Simulation summary

According to HSE06 on r²SCAN geometries, an In atom (bonded to 5 O at 2.00 to 2.61 Å) in low-density non-crystalline InGaZnO4 (mass density 5.53 g/cm³) (defect-free, quenched sample 3) (remark: such values missed their lab check, which had only other elements; a learned potential made the glass; the sign means little, as η is near 1) has a ¹¹⁵In nuclear quadrupole coupling constant (C_Q) of 392 MHz.